Computed values

Compound, Symmetry, Theory, Remark, ΔH_f [eV/atom]
Ba2HfPdO6, No. 225, rSCAN, -, -2.71
Sn5Se3Te2, C2/m, GAM, doubtful: it includes the strain energy of another functional's geometry, -0.20
Ca2RhCuN, No. 123, LDA, -, -0.58
Pb2Hg4Se3S3, No. 1, PBEsol, doubtful: it relaxed to a cell whose proportions differ from the given one's by over 8%, -0.23